Simulation summary

Within RPBE, the barium manganese antimonide BaMn₂Sb₂ [I4/mmm] (remark: in its own antiferromagnetic order) is found to have a magnetic moment per atom of 0.0 Bohr magnetons per atom.
Gd2O3 [Ia-3] was studied in B3LYP, where its magnetic moment per atom equals 0.0 Bohr magnetons per atom.